Computed values

An H atom (neighbours Zn at 1.74 Å (which has 3 O), In at 1.97 Å (4 O); nearest O at 2.68 and 2.78 Å) at an O vacancy holding one H (charge -1; as H on metal; the missing O was bonded to 1 In and 2 Zn; nearest metals Zn at 1.9 Å, In at 2.2 Å, Zn at 2.4 Å, Ga at 3.0 Å and Zn at 3.5 Å) in am-InGaZnO₄ was studied in r2SCAN meta-GGA (remark: such values missed their lab check, which had only other elements; a learned potential made the glass; metals trap two of the electrons, and in HSE06 such forms are almost never as stable as charge +1), where its ²H quadrupole coupling constant C_Q equals 0.056 MHz and its quadrupole asymmetry parameter η equals 0.09.
A C atom (bonded to 2 C and S) of intact adsorbed PhSH on a-HfO₂ with OH coverage of 6.7 nm⁻² (coverage 0.84 × 10¹⁴ cm⁻²) was studied in PBEsol ΔSCF on r2SCAN+rVV10 geometries (remark: not checked against measurements; one small patch, and a learned potential made the glass), where its core-level C 1s binding-energy shift (relative to C bonded to 2 C and S in gaseous PhSH) equals -0.75 eV.
Randomly placed Si atoms on Ti sites in TiSi2 in Fddd (11.9 per 100 lattice sites, or 36% of the Ti sites) was studied in GGA-PBEsol (remark: the lattice partly rebuilt itself on relaxing; a cell changed shape, which a film might not allow; not fully relaxed), where its density of states at the Fermi level equals 0.41 states/(eV atom).
MoCl5 adsorbed on a full inhibitor layer of butylphosphonic acid (bound by BuPO3H2 + OH* → PC4H10O3* + H2O; 3.4 per nm²), less one molecule per cell, on amorphous SiO₂ with 4.1×10¹⁴ OH/cm² (cell footprint 1.45 nm²) was studied in transition-state theory on HSE06-D3(BJ)//r2SCAN+rVV10 (remark: not checked against measurements; one patch of a glass that a learned potential made; the slab has a lower form; with estimated vibrations), where its activation energy of non-dissociative desorption at 400 °C (Arrhenius) equals 1.77 eV, its log10(k_des/s⁻¹) for molecular desorption at 250 °C equals 0.5, its log10(k_des/s⁻¹) for molecular desorption at 400 °C equals 4.3 and its log10(k_des/s⁻¹) for molecular desorption at 550 °C equals 6.7.
Within r2SCAN+rVV10, the etch step (*Si)(*SiF)SiF2 + HF(g) → (*SiF)SiF3 + *SiH (HF breaking the Si-Si back bond; once the site has reacted with 1 F2) on Si(110), with one F on each top Si atom (1.25 nm² cell) is found to have a change in outward dipole moment per cell from the initial surface to the adsorbed products of -0.04 e Å.
Within r2SCAN ΔSCF on r2SCAN+rVV10 geometries, a Hf atom (bonded to 4 Cl, and to 3 N of the surface) of intact adsorbed HfCl4 on pristine β-Si₃N₄(0001) (coverage 0.67 × 10¹⁴ cm⁻²) (remark: its lab check passed, but had no case like this; the surface is metastable, as it has a lower form; partly dissociated, with a bond stretched by over 18%; its calibration, in a metal, may not carry over; less sure, as electrons probably drifted into a level that the hole pulls down; less sure for a transition metal in a compound) is found to have a Hf 4f7/2 core-level binding energy (CLBE, from the surface's pre-adsorption vacuum level, aligned to one measured peak) of 22.54 eV.
Within rev-vdW-DF2, RuO(CH₂CHCHCH₂)(ads) → Ru(CH₂CHCHCH₂)(ads) + O(ads) on the Ru(10-11) surface is found to have a Ru-O bond length in the transition state (breaking bond) of 2.35 Å, a TS imaginary mode frequency with a frozen slab (absolute value) of 141 1/cm, a Q_ads^TS (Bader, net) of -0.88 e and a ZPE correction to the forward barrier of -0.02 eV.
the IrF₆ + AlI₂ → IrF₅ + AlFI₂ reaction with all species adsorbed on Al/Ir-terminated IrAl(110) was studied in RPBE//rev-vdW-DF2 (remark: this method puts whole depositions too far uphill; the surface itself rearranges), where its energy of reaction with all species adsorbed separately equals -3.45 eV.
The reaction AlHMe2 → C2H6Al* + H* (by C-H scission, with the H going to the surface's N; AlHMe2 = hydridodimethylaluminium) on bare (100) face of TiN (supercell area 1.16 nm², p_gas = 10 Pa) was studied in transition-state theory on optB88-vdW//r2SCAN+rVV10 (remark: r2SCAN+rVV10 missed its lab check on sticking probabilities; with estimated vibrations), where its log k (base 10, k in s⁻¹) for the surface reaction from the adsorbed state at 250 °C equals -1.5.
GeClBr → GeBr + Cl (gas phase) was studied in CCSD(T)//ωB97X-D3(BJ) (remark: not checked against measurements), where its dissociation energy at 0 K equals 3.97 eV.
Within r2SCAN+rVV10//rev-vdW-DF2, CH3NC(CH2)N adsorbed on Si-terminated NiSi2(111) (remark: the same calculation in rev-vdW-DF2 missed its lab check) is found to have a formation energy E_f with respect to gaseous CH₄, NH₃ and H₂ of 3.67 eV.
Within HSE06 hybrid DFT, Na substituting for Mo in free-standing monolayer 2H-MoS₂ (remark: such sites, shapes and spins missed their lab check) is found to have a Na–S bond length to the nearest neighbor (q = -1) of 2.60 Å, a net atomic charge of Na from Bader analysis, charge state -1 of 0.81 e, a M_tot (spin only, q = -2) of 1 μB, a Na–S bond length to the nearest neighbor (q = -2) of 2.58 Å and a net atomic charge of Na from Bader analysis, charge state -2 of 0.81 e.
the reaction Mo(C2H4)Cl3* → MoCl3* + C2H4* on Mo(110) was studied in r2SCAN+rVV10//rev-vdW-DF2 (remark: the same calculation in rev-vdW-DF2 missed its lab check; further bonds break past the saddle), where its forward barrier Ea,fwd, referenced to the adsorbed reactant equals 0.58 eV.
the gas-phase dissociative electron attachment e⁻ + Si(vinyl)Cl3 → SiCl3 + C2H3⁻ was studied in r2SCAN-D4//ωB97X-D3(BJ) (remark: not checked against measurements), where its minimum energy thermochemically required for the reaction at 0 K equals 3.48 eV.
the elementary step *HBr → *Br + *H on the Si-terminated tetragonal WSi₂(112) surface was studied in harmonic transition-state theory on r2SCAN+rVV10//rev-vdW-DF2 (remark: the same calculation in rev-vdW-DF2 missed its lab check on barriers), where its log₁₀ of the forward rate constant kf (s⁻¹) at 200 °C equals 12.2, its log₁₀ of the forward rate constant kf (s⁻¹) at 300 °C equals 12.1, its log₁₀ of the forward rate constant kf (s⁻¹) at 400 °C equals 12.1, its log10 of the reverse rate constant in s⁻¹ at 300 °C, per site at unit coverages equals -5.2 and its log10 of the reaction probability per gas-surface collision at 300 °C equals -0.2.
Within r2SCAN meta-GGA, an O atom (bonded to 3 In and 1 Zn; 2.62 Å from the defect) at an O vacancy holding one H (charge -1; as H on metal; the missing O was bonded to 3 In and 1 Zn; nearest metals In at 1.7 Å, Zn at 2.1 Å, In at 2.5 Å, In at 2.6 Å and In at 3.4 Å) in amorphous mixed oxide of indium, gallium and zinc in the atomic proportions 5:1:3 (remark: not checked against measurements; a learned potential made the glass; it may ionize in a larger cell; metals trap two of the electrons, and in HSE06 such forms are almost never as stable as charge +1; without the cell's charged background, about 0.2 eV higher per unit of positive charge; with the core hole its sign may differ) is found to have an initial-state O 1s binding energy relative to the average for oxygen in the defect-free film of -0.25 eV and an O 1s binding energy shift in the initial-state approximation, relative to the same atom without the defect of -0.32 eV.
Within harmonic transition-state theory on RPBE//rev-vdW-DF2, the reaction Me-amd* → CH3NC(CH3)NCH2* + H* on Co/Si-terminated CoSi(100) (Me-amd: N,N'-dimethylacetamidinate) is found to have a log₁₀ of the forward rate constant kf (s⁻¹) at 200 °C of 4.8, a log₁₀ of the forward rate constant kf (s⁻¹) at 300 °C of 6.1, a log₁₀ of the forward rate constant kf (s⁻¹) at 400 °C of 7.1 and a log10 of the reverse rate constant in s⁻¹ at 300 °C, per site at unit coverages of 9.6.
Within r2SCAN with semicore states, an In atom (bonded to 5 O at 2.04 to 2.22 Å) in amorphous mixed oxide of indium, gallium and zinc in the atomic proportions 2:1:1 (pristine, quenched model 2) (remark: such values missed their lab check, which had only other elements; a learned potential made the glass) is found to have a ¹¹⁵In quadrupolar coupling constant C_Q of 301 MHz.